Within B3LYP-D4/C-PCM, TS3 for Si–O bond cleavage in Si(OSiH3)F2-OSiH3 (SiO2 cluster model) by aqueous HF2⁻ (1 further explicit water, etchant at 1 mol/L, associative path; at this point: Si-O breaks and 2 H transfers) is found to have a silicon–oxygen separation along the bond to the leaving group of 2.140 Å and a magnitude of the imaginary frequency ν‡ of 165 1/cm. Within B3LYP-D4/C-PCM, the reaction intermediate for cleavage of the Si–O bond in Si(OH)3-OSi(OH)3 (SiO2 cluster model) by H3PO4 in aqueous solution (no further explicit waters, etchant at 1 mol/L, associative path; at this point: adduct) is found to have a silicon–oxygen separation along the bond to the leaving group of 2.061 Å. Within B3LYP-D4/C-PCM, the first intermediate in the aqueous cleavage of the Si-N bond of Si(NH2)3-N(CH3)SiH3 (a cluster model of SiCN) by HF with H3O⁺ (3 further explicit waters, etchant at 1 mol/L, its parts already together, associative path; at this point: adduct) is found to have a silicon–oxygen distance in the new bond of 1.880 Å and a ∠(new bond, bond to LG) of 92 °. the second intermediate in the aqueous cleavage of the Si-O bond of Si(OH)2F-OH by H2F3⁻ (3 further explicit waters, etchant at 1 mol/L, associative path; at this point: adduct) was studied in B3LYP-D4/C-PCM, where its silicon–oxygen separation along the bond to the leaving group equals 1.877 Å. the third transition state in the aqueous cleavage of the Si-O bond of Si(OSiH3)2(O⁻)-OSiH3 (a cluster model of SiO2 in an alkali) by acid hydrolysis with H3O⁺ (3 further explicit waters, etchant at 1 mol/L, associative path; at this point: H transfer) was studied in B3LYP-D4/C-PCM, where its silicon–oxygen separation along the bond to the leaving group equals 1.854 Å and its magnitude of the imaginary frequency ν‡ equals 540 1/cm. Within B3LYP-D4/C-PCM, the first intermediate in the aqueous cleavage of the Si-O bond of Si(OSiH3)F2-OSiH3 (a cluster model of SiO2) by H3PO4 (6 further explicit waters, etchant at 1 mol/L, associative path; at this point: adduct) is found to have a silicon–oxygen separation along the bond to the leaving group of 1.686 Å. Within B3LYP-D4/C-PCM, the third transition state (TS3) in the aqueous cleavage of the Si-O bond of SiF3-OSiH3, a cluster model of SiO2, by F⁻ (2 further explicit waters, etchant at 1 mol/L, associative path; at this point: 2 H transfers) is found to have a silicon–oxygen separation along the bond to the leaving group of 1.850 Å and a magnitude of the imaginary frequency ν‡ of 547 1/cm. Within B3LYP-D4/C-PCM, the first intermediate in the aqueous cleavage of the Si-O bond of SiF3-OAl(OH)2(H2O) (a cluster model of a silicate of Al) by HF2⁻ (3 further explicit waters, etchant at 1 mol/L, associative path; at this point: adduct) is found to have a silicon–oxygen separation along the bond to the leaving group of 1.609 Å. Within B3LYP-D4/C-PCM, the intermediate in the aqueous cleavage of the Si-O bond of Si(CH3)(OH)2-OSiH3 (a cluster model of a low-k organosilicate) by acetic acid (3 further explicit waters, etchant at 1 mol/L, associative path; at this point: adduct) is found to have a silicon–oxygen separation along the bond to the leaving group of 1.944 Å. Within B3LYP-D4/C-PCM, TS2 (aqueous Si–O cleavage by OH⁻, SiF3-OSiH3 cluster model of SiO2) (6 further explicit waters, etchant at 1 mol/L, associative path; at this point: Si-O forms) is found to have a silicon–oxygen separation along the bond to the leaving group of 1.697 Å, a magnitude of the imaginary frequency ν‡ of 89 1/cm, a Si···O distance for the bond being formed of 2.688 Å and an angle of the bond being formed to the leaving-group bond of 77 °. Within B3LYP-D4/C-PCM, the second transition state in the aqueous cleavage of the Si-O bond of Si(NH2)3-OSiH3 (a cluster model of silicon oxynitride) by HF with H3PO4 (3 further explicit waters, etchant at 1 mol/L, its parts already together, associative path; at this point: H transfer) is found to have a silicon–oxygen separation along the bond to the leaving group of 1.652 Å and a magnitude of the imaginary frequency ν‡ of 264 1/cm.